Within LDA, ScSnTe (scandium tin telluride) (space group P4/nmm) is found to have a C$_{33}$ of 125.5 GPa, a C$_{44}$ of 30.72 GPa, a Hill-averaged Poisson ratio of 0.253, a longitudinal sound speed in the polycrystalline material of 4.353 km s⁻¹, an isotropic aggregate V$_S$ of 2.504 km s⁻¹ and an elastic Debye temperature θ$_D$ of 288.8 K. Zr$_2$ZnC (zirconium zinc carbide) (space group P6$_3$/mmc) was studied in PBEsol, where its C$_{33}$ equals 177.0 GPa, its C$_{44}$ equals 13.96 GPa and its Hill-averaged Poisson ratio equals 0.362. BaHSI (space group P63mc) was studied in PBEsol, where its C$_{33}$ equals 27.55 GPa, its C$_{44}$ equals 7.52 GPa, its Hill-averaged Poisson ratio equals 0.351, its longitudinal sound speed in the polycrystalline material equals 2.672 km s⁻¹, its isotropic aggregate V$_S$ equals 1.281 km s⁻¹ and its elastic Debye temperature θ$_D$ equals 134.6 K. Within PBEsol, TiCuAl4 (space group P3m1) is found to have a C$_{33}$ of 148.8 GPa, a C$_{44}$ of 43.76 GPa, a Drude ħω_p (rms average over x, y and z) of 5.175 eV, an ω$_p$ (basal plane) of 5.575 eV, an unscreened plasma frequency along c of 4.266 eV and a direction-averaged ρλ of 9.909 10⁻¹⁶ Ω m². the Ir-Rh compound Ir$_7$Rh$_2$ (space group P-31m) was studied in HSE06, where its C$_{33}$ equals 746.6 GPa, its C$_{44}$ equals 217.3 GPa, its Hill-averaged Poisson ratio equals 0.237, its longitudinal sound speed in the polycrystalline material equals 5.804 km s⁻¹, its isotropic aggregate V$_S$ equals 3.409 km s⁻¹ and its elastic Debye temperature θ$_D$ equals 468.3 K. Within PBEsol, WSiC$_2$ (space group P6$_3$mc) is found to have a C$_{33}$ of 487.4 GPa, a C$_{44}$ of 83.00 GPa, a Hill-averaged Poisson ratio of 0.290, a longitudinal sound speed in the polycrystalline material of 6.763 km s⁻¹, an isotropic aggregate V$_S$ of 3.678 km s⁻¹ and an elastic Debye temperature θ$_D$ of 540.7 K. Within HSE06, Co2AlGe2 (space group P-3m1) is found to have a C$_{33}$ of 405.0 GPa, a C$_{44}$ of 57.02 GPa, a Hill-averaged Poisson ratio of 0.297, a longitudinal sound speed in the polycrystalline material of 5.849 km s⁻¹, an isotropic aggregate V$_S$ of 3.141 km s⁻¹ and an elastic Debye temperature θ$_D$ of 444.0 K. K$_2$CsAsO$_4$ (space group I-42m) was studied in PBEsol, where its C$_{33}$ equals 36.02 GPa, its C$_{44}$ equals 10.05 GPa, its Hill-averaged Poisson ratio equals 0.366, its longitudinal sound speed in the polycrystalline material equals 3.608 km s⁻¹, its isotropic aggregate V$_S$ equals 1.657 km s⁻¹ and its elastic Debye temperature θ$_D$ equals 205.1 K. Within rev-vdW-DF2, CdAt$_2$ (space group I-42d) is found to have a C$_{33}$ of 14.85 GPa, a C$_{44}$ of 8.81 GPa, a Γ-point frequency of the computational cell's topmost phonon branch of 128.8 cm⁻¹, a Hill-averaged Poisson ratio of 0.289, a longitudinal sound speed in the polycrystalline material of 1.667 km s⁻¹ and an isotropic aggregate V$_S$ of 0.908 km s⁻¹. Within PBEsol, CaCdSe$_2$ (calcium cadmium selenide) (space group R-3m) is found to have a C$_{33}$ of 90.27 GPa, a C$_{44}$ of 27.73 GPa, a Hill-averaged Poisson ratio of 0.301, a longitudinal sound speed in the polycrystalline material of 4.251 km s⁻¹, an isotropic aggregate V$_S$ of 2.269 km s⁻¹ and an elastic Debye temperature θ$_D$ of 261.8 K. Ti2RhPtIn2 (space group P-6m2) was studied in PBEsol, where its C$_{33}$ equals 282.9 GPa, its C$_{44}$ equals 21.77 GPa, its Hill-averaged Poisson ratio equals 0.377, its longitudinal sound speed in the polycrystalline material equals 4.566 km s⁻¹, its isotropic aggregate V$_S$ equals 2.028 km s⁻¹ and its elastic Debye temperature θ$_D$ equals 267.2 K. Within PBEsol, Ni$_2$La$_2$GeSi (space group P-6m2) is found to have a C$_{33}$ of 128.2 GPa, a C$_{44}$ of 32.17 GPa, a Hill-averaged Poisson ratio of 0.363, a longitudinal sound speed in the polycrystalline material of 4.482 km s⁻¹, an isotropic aggregate V$_S$ of 2.080 km s⁻¹ and an elastic Debye temperature θ$_D$ of 256.1 K. Within optB88-vdW, the La-Ag compound La$_5$Ag (space group P4/mmm) is found to have a C$_{33}$ of 36.66 GPa, a C$_{44}$ of 22.83 GPa, a Hill-averaged Poisson ratio of 0.299, a longitudinal sound speed in the polycrystalline material of 2.851 km s⁻¹, an isotropic aggregate V$_S$ of 1.526 km s⁻¹ and an elastic Debye temperature θ$_D$ of 155.3 K. Al2ZrN2 (space group R-3m) was studied in rVV10, where its C$_{33}$ equals 277.1 GPa, its C$_{44}$ equals 71.55 GPa and its Hill-averaged Poisson ratio equals 0.231. Within PBEsol, Ti$_3$InN$_2$ (titanium indium nitride) (space group P6$_3$/mmc) is found to have a C$_{33}$ of 309.9 GPa, a C$_{44}$ of 119.4 GPa, a Hill-averaged Poisson ratio of 0.227, a longitudinal sound speed in the polycrystalline material of 7.304 km s⁻¹, an isotropic aggregate V$_S$ of 4.340 km s⁻¹ and an elastic Debye temperature θ$_D$ of 617.9 K. In$_2$GaAlP$_4$ (indium gallium aluminum phosphide) (space group P-4m2) was studied in PBEsol, where its C$_{33}$ equals 110.2 GPa, its C$_{44}$ equals 51.06 GPa, its Hill-averaged Poisson ratio equals 0.279, its calculated Vickers hardness (empirical relation) equals 5.929 GPa, its longitudinal sound speed in the polycrystalline material equals 5.574 km s⁻¹ and its isotropic aggregate V$_S$ equals 3.088 km s⁻¹. Mg2PdAg (space group P4/mmm) was studied in r2SCAN, where its C$_{33}$ equals 96.68 GPa, its C$_{44}$ equals 56.94 GPa, its Hill-averaged Poisson ratio equals 0.332, its longitudinal sound speed in the polycrystalline material equals 4.424 km s⁻¹, its isotropic aggregate V$_S$ equals 2.220 km s⁻¹ and its elastic Debye temperature θ$_D$ equals 289.3 K. Within N12, HfZrSi (hafnium zirconium silicide) (space group P4/nmm) is found to have a C$_{33}$ of 329.4 GPa, a C$_{44}$ of 88.28 GPa and a Hill-averaged Poisson ratio of 0.281. Within HSE06, BaCoCuP$_2$ (barium cobalt copper phosphide) (space group I-4m2) is found to have a C$_{33}$ of 101.4 GPa, a C$_{44}$ of 38.49 GPa, a Hill-averaged Poisson ratio of 0.279, a longitudinal sound speed in the polycrystalline material of 4.674 km s⁻¹, an isotropic aggregate V$_S$ of 2.587 km s⁻¹ and an elastic Debye temperature θ$_D$ of 323.1 K. the Y-Zr-Cu-Sn compound YZrCu$_2$Sn$_2$ (space group P-6m2) was studied in HSE06, where its C$_{33}$ equals 113.6 GPa, its C$_{44}$ equals 66.68 GPa, its Hill-averaged Poisson ratio equals 0.243, its longitudinal sound speed in the polycrystalline material equals 4.776 km s⁻¹, its isotropic aggregate V$_S$ equals 2.784 km s⁻¹ and its elastic Debye temperature θ$_D$ equals 336.9 K. Cu$_2$Sr$_2$SiGe (space group P-6m2) was studied in PBEsol, where its C$_{33}$ equals 89.71 GPa, its C$_{44}$ equals 31.96 GPa, its Hill-averaged Poisson ratio equals 0.292, its longitudinal sound speed in the polycrystalline material equals 4.503 km s⁻¹, its isotropic aggregate V$_S$ equals 2.440 km s⁻¹ and its elastic Debye temperature θ$_D$ equals 287.7 K. Hf$_2$ZrNbN$_4$ (hafnium zirconium niobium nitride) (space group P4mm) was studied in PBEsol, where its C$_{33}$ equals 602.7 GPa, its C$_{44}$ equals 113.2 GPa, its Hill-averaged Poisson ratio equals 0.263, its longitudinal sound speed in the polycrystalline material equals 6.769 km s⁻¹, its isotropic aggregate V$_S$ equals 3.840 km s⁻¹ and its elastic Debye temperature θ$_D$ equals 566.7 K. Within PBEsol, HfNb$_2$VC$_4$ (hafnium niobium vanadium carbide) (space group I4/mmm) is found to have a C$_{33}$ of 661.4 GPa, a C$_{44}$ of 169.2 GPa, a Hill-averaged Poisson ratio of 0.221, a longitudinal sound speed in the polycrystalline material of 8.000 km s⁻¹, an isotropic aggregate V$_S$ of 4.790 km s⁻¹ and an elastic Debye temperature θ$_D$ of 713.8 K. VCaO$_2$H (space group P4/mmm) was studied in SOGGA (remark: not the ground state; doubtful), where its C$_{33}$ equals 248.2 GPa, its C$_{44}$ equals 61.41 GPa, its Hill-averaged Poisson ratio equals 0.259, its longitudinal sound speed in the polycrystalline material equals 8.341 km s⁻¹, its isotropic aggregate V$_S$ equals 4.761 km s⁻¹ and its elastic Debye temperature θ$_D$ equals 731.9 K. MgSc$_2$HfO$_6$ (magnesium scandium hafnium oxide) (space group R-3) was studied in PBEsol, where its C$_{33}$ equals 143.7 GPa, its C$_{44}$ equals 44.09 GPa, its Hill-averaged Poisson ratio equals 0.254, its longitudinal sound speed in the polycrystalline material equals 6.434 km s⁻¹, its isotropic aggregate V$_S$ equals 3.696 km s⁻¹ and its elastic Debye temperature θ$_D$ equals 534.2 K. Within PBEsol, the Zn-Zr-Sn compound ZnZr$_6$Sn (space group P-6m2) is found to have a C$_{33}$ of 190.4 GPa, a C$_{44}$ of 43.60 GPa, a Hill-averaged Poisson ratio of 0.322, a longitudinal sound speed in the polycrystalline material of 4.744 km s⁻¹, an isotropic aggregate V$_S$ of 2.430 km s⁻¹ and an elastic Debye temperature θ$_D$ of 294.8 K. KLa2FeO6 (space group R-3) was studied in PBEsol, where its C$_{33}$ equals 124.7 GPa, its C$_{44}$ equals 20.18 GPa, its maximum local spin moment equals 2.276 Bohr magnetons, its Hill-averaged Poisson ratio equals 0.338, its longitudinal sound speed in the polycrystalline material equals 4.181 km s⁻¹ and its isotropic aggregate V$_S$ equals 2.068 km s⁻¹. RbBeAs (rubidium beryllium arsenide) (space group P-6m2) was studied in PBEsol, where its C$_{33}$ equals 71.82 GPa, its C$_{44}$ equals 18.10 GPa, its Hill-averaged Poisson ratio equals 0.205, its longitudinal sound speed in the polycrystalline material equals 4.526 km s⁻¹, its isotropic aggregate V$_S$ equals 2.758 km s⁻¹ and its elastic Debye temperature θ$_D$ equals 315.0 K. SrScSb (strontium scandium antimonide) (space group I4/mmm) was studied in PBEsol, where its C$_{33}$ equals 89.41 GPa, its C$_{44}$ equals 24.39 GPa, its Hill-averaged Poisson ratio equals 0.252, its longitudinal sound speed in the polycrystalline material equals 4.195 km s⁻¹, its isotropic aggregate V$_S$ equals 2.416 km s⁻¹ and its elastic Debye temperature θ$_D$ equals 259.3 K. Within PBEsol, NbCo$_2$B$_2$ (niobium cobalt boride) (space group I4/mmm) is found to have a C$_{33}$ of 519.5 GPa, a C$_{44}$ of 206.5 GPa, a Drude ħω_p (rms average over x, y and z) of 5.462 eV, an ω$_p$ (basal plane) of 4.481 eV, an unscreened plasma frequency along c of 7.026 eV and a direction-averaged ρλ of 7.203 10⁻¹⁶ Ω m². the Pt-Ag-Cu compound Pt$_3$Ag$_2$Cu (space group P-3m1) was studied in HSE12s, where its C$_{33}$ equals 268.0 GPa, its C$_{44}$ equals 37.81 GPa, its Hill-averaged Poisson ratio equals 0.343, its longitudinal sound speed in the polycrystalline material equals 4.086 km s⁻¹, its isotropic aggregate V$_S$ equals 1.998 km s⁻¹ and its elastic Debye temperature θ$_D$ equals 269.4 K. Within PBEsol, the Hf-Cr compound Hf$_4$Cr (space group I4/m) is found to have a C$_{33}$ of 215.3 GPa, a C$_{44}$ of 40.30 GPa, a Hill-averaged Poisson ratio of 0.352, a longitudinal sound speed in the polycrystalline material of 3.551 km s⁻¹, an isotropic aggregate V$_S$ of 1.696 km s⁻¹ and an elastic Debye temperature θ$_D$ of 211.8 K.